(11-20)-oriented Al2Co3Cu surface [P3m1, #156], t_film = 5.2 Å | GGA-PBEsol | electron work function 4.31 eV
(11-20)-oriented Bi2HgSn surface [R-3m, #166], t_film = 8.8 Å | HSE | electron work function 4.28 eV
Fe2Pt2Ni3 [I4/mmm], (001) surface, 12.4 Å film | r²SCAN | electron work function 4.65 eV
(001)-oriented GaNiYb surface [Pnma, #62], t_film = 11.0 Å | HSE | electron work function 2.56 eV
(110)-oriented GeInLa2 surface [Amm2, #38], t_film = 9.4 Å | HISS | electron work function 3.32 eV
CaRuY2, (110) slab, approximately 10 Å thick, indexed in the ordered unit cell, with Ba on the outermost Ca sites | rev-vdW-DF2 | electron work function 2.86 eV
V4Rh5, (100) film, about 8 Å thick ({110} on the underlying cubic axes), with Co for the outermost Rh | GGA-PBEsol | electron work function 4.35 eV
(001)-oriented LaMg2Y2 surface [Cmcm, #63], t_film = 11.0 Å | HSE | electron work function 3.34 eV
(100)-oriented Mn4P2U surface [P4_2/mnm, #136], t_film = 10.4 Å | LDA (remark: doubtful: the cells may be in different spin or electronic states, so their differences needn't come from the stated change) | electron work function 4.82 eV
(11-20)-oriented Al2BaGe2La surface [P-3m1, #164], t_film = 6.4 Å | r²SCAN | electron work function 3.56 eV
SSc2Si, (11-20) slab, approx. thickness: 7 Å, orientation: {110} (parent cubic basis), substitution: Ga for outermost Sc | HSEsol+SOC | electron work function 4.47 eV
(100)-oriented MoO6TiV surface [P4_2nm, #102], t_film = 4.7 Å | LDA | electron work function 5.39 eV
(11-20)-oriented Co2NiSi4Ti2 surface [P-3m1, #164], t_film = 3.8 Å | HSE | electron work function 4.14 eV
Nb2W, (001) slab, ~10 Å thick | GGA-PBEsol | electron work function 3.92 eV
(010)-oriented Fe3Mn2Pd surface [C2/m, #12], t_film = 5.3 Å | GGA-PBEsol (remark: doubtful) | electron work function 4.57 eV
Ge3La2Mg6, (10-10) slab, approximately 7 Å thick, indexed in the ordered unit cell, with Si on the outermost Ge sites | LDA | electron work function 3.96 eV
(010)-oriented GeLa6S2Te3 surface [C2/m, #12], t_film = 19.3 Å | r²SCAN | electron work function 2.40 eV
(001)-oriented CuMnPt3 surface [Cmcm, #63], t_film = 7.7 Å | r²SCAN+rVV10 (remark: not the ground state) | electron work function 5.03 eV
(110)-oriented CN2NbTi2 surface [I4mm, #107], t_film = 4.3 Å | r²SCAN | electron work function 2.85 eV
(110)-oriented InPt2Sc surface [P4/mmm, #123], t_film = 17.0 Å | LDA | electron work function 4.28 eV
CaRh2Si2 [I4/mmm], (100) surface, 6.1 Å film | r²SCAN | electron work function 4.26 eV
CaAgGe2 [Pnma], (110) surface, 9.2 Å film | HISS | electron work function 4.13 eV
(010)-oriented Au2BiInSn surface [C2/m, #12], t_film = 8.9 Å | r²SCAN | electron work function 4.33 eV
Pu [Fddd], (001) surface, 10.5 Å film | r²SCAN | electron work function 3.47 eV